First-principles data

Task: estimate the r²SCAN result for a (100) film of HfGe₂BiO₈ (about 10 Å thick, with Se for the outermost O).
Answer: electron work function 6.05 eV